Within hybrid DFT (HSE06), Ti2GaN [R-3m] is found to have a cell volume per atom of 13 Å3/atom. MgZr2In [Fmmm] was studied in DFT-LDA, where its calculated VBM–CBM gap equals 0.0 eV. Within DFT (r2SCAN), GaB2N2P [I-4m2] ((001) plane strained biaxially by +1.2%) is found to have a calculated VBM–CBM gap of 1.2 eV. FePtP [P4/nmm] was studied in hybrid DFT (HSE06), where its calculated VBM–CBM gap equals 0.0 eV. Sr4Ca2P3At3 [C2/m] was studied in DFT (r2SCAN), where its direction-averaged hole mass mh (harmonic mean) equals 0.707 m₀, its max. Γ phonon freq. (computed cell) equals 255.8 cm⁻¹ and its formation energy referenced to the R-3m phases of Sr2PAt and Ca2PAt equals 5.520 meV/atom. CdSnF6 [P312] (on the lattice of MgSnF6) was studied in DFT (PBEsol) (remark: without LO-TO splitting), where its maximum zone-center phonon frequency (no LO-TO splitting) equals 616 cm⁻¹. HfNb2N3 [P-6m2] was studied in PET-MAD-S 1.6 (machine-learned potential), where its lowest optical phonon frequency at Γ (imaginary shown as negative) equals 71.55 cm⁻¹. Within DFT (PBEsol), MgZrZn [P4/nmm] (+2.4% biaxial strain in the (001) plane) is found to have a lowest optical phonon frequency at Γ (imaginary shown as negative) of 72.78 cm⁻¹. HfAgGa [P-6m2] (constrained to the HfPdGa lattice) was studied in DFT (r2SCAN), where its electronic DOS in a window of about ±0.2 eV centered on the Fermi energy equals 0.483 states/eV per atom and its average electron speed at the Fermi level equals 5.030 10⁵ m/s. Within DFT-LDA, PbSi3CGe3 [Pmm2] is found to have an electronic DOS in a window of about ±0.2 eV centered on the Fermi energy of 0.021 states/eV per atom. As measured, Al0.25Ga0.75N (alloy) has an optical gap of 4.2 eV (film, nanostructure, 10 K, approximate absorption edge, waveguide layer in GaN quantum dot heterostructure, photoluminescence excitation). Within HSEsol+SOC, Ga3AlN4 [R3m] is found to have a calculated VBM–CBM gap of 3.5 eV. Sc2CSb [P6_3/mmc] was studied in hybrid DFT (HSE06), where its elastic modulus C33 equals 199.6 GPa, its elastic modulus C44 equals 58.94 GPa, its νH equals 0.266, its speed of sound (longitudinal, polycrystalline) equals 6.028 km s⁻¹, its vt (polycrystal) equals 3.406 km s⁻¹ and its Debye characteristic temperature from elastic data equals 431.6 K. PtNiGe2Si2 [R-3m] (+2.4% [0001] uniaxial strain) was studied in DFT (PBEsol), where its cell volume per atom equals 16 Å3/atom. Within hybrid DFT (HSE06), TaTi5C4Si2 [P3m1] is found to have an electronic DOS in a window of about ±0.4 eV centered on the Fermi energy of 0.243 states/eV per atom. Within hybrid DFT (HSE06), Hf3S4Se2 [Cm] (remark: doubtful: it includes the strain energy of another functional's geometry) is found to have an enthalpy of formation of -1.7 eV/atom. HgAl2PbCl4 [C2/m] (constrained to the HgIn2PbCl4 lattice) was studied in DFT (PBEsol), where its electronic DOS in a window of about ±0.2 eV centered on the Fermi energy equals 0.175 states/eV per atom. Within DFT-LDA, Zr2RhHg [P4/mmm] is found to have a cell volume per atom of 18 Å3/atom. YInGaAlN4 [Pm] was studied in hybrid DFT (HSE06), where its calculated lowest direct bandgap equals 2.590 eV. SiS2 [Cc] was studied in DFT (PBEsol), where its bulk modulus B equals 26 GPa. Within hybrid DFT (HSE06), Ga5PAsSb3 [R3m] is found to have an enthalpy of formation of -0.3 eV/atom. Si2CGe [Fmm2] (-2.4% [001] uniaxial strain) was studied in GFN1-xTB (tight binding) (remark: without LO-TO splitting), where its maximum zone-center phonon frequency (no LO-TO splitting) equals 612 cm⁻¹. Within DFT (PBEsol), Co2Ni4In2BC [I4/mmm] is found to have an enthalpy of formation of -0.1 eV/atom. SrZnCuGe2 [I-4m2] was studied in DFT (PBEsol), where its bulk modulus B equals 74 GPa. Within DFT (r2SCAN), Ta3W2Mo [Cmm2] is found to have a room-temperature resistivity of 10 uOhm cm. TiFe3CoAu [R3m] was studied in DFT (r2SCAN) (remark: doubtful), where its electronic DOS in a window of about ±0.4 eV centered on the Fermi energy equals 0.690 states/eV per atom, its spin polarization near the Fermi level equals -52.56 %, its max. Γ phonon freq. (computed cell) equals 367.3 cm⁻¹, its largest atomic spin magnetic moment equals 2.735 μ_B and its formation energy referenced to the F-43m phases of TiCo4Au and TiFe4Au equals -26.58 meV/atom. Within DFT (r2SCAN), Ir3Ga2Al [P4/mmm] is found to have an elastic modulus C33 of 321.5 GPa, an elastic modulus C44 of 85.32 GPa, a νH of 0.361, a speed of sound (longitudinal, polycrystalline) of 4.812 km s⁻¹, a vt (polycrystal) of 2.241 km s⁻¹ and a Debye characteristic temperature from elastic data of 314.0 K. Au2In2BiSb [R3m] was studied in hybrid DFT (HSE06), where its enthalpy of formation equals -0.1 eV/atom. Mg4CuGa [I422] was studied in DFT-LDA, where its cell volume per atom equals 18 Å3/atom. When Bi2Te3 (R-3m) is measured, the smallest direct gap is 0.18 eV. Within HSE06+D3(BJ), tellurobismuthite (bismuth(III) telluride) is found to have a calculated lowest direct bandgap of 0.841 eV. LaYV2O8 [I-4m2] (at 9 GPa) was studied in DFT (PBEsol), where its static relative permittivity equals 11. Within r²SCAN+rVV10, Pb4O2F2IBr [Cmm2] is found to have an average electron effective mass of 0.32 m₀. Within DFT (r2SCAN), Hg6Se4TeS [Cm] is found to have a cell volume per atom of 30 Å3/atom.